Simulation summary

C2Cl16Si6 in P-1; GAM; calculated Eg 4.78 eV
CrFeB₄ in #191; PBEsol+DMFT; calculated Eg 0.00 eV
fcc argon; HSE06+D3; bulk modulus K 2 GPa [measured: bulk modulus = 2.7 GPa (fcc, low temperature)]
Ba2PdS in R-3m; r2SCAN; atomic volume 33.8 Å3/atom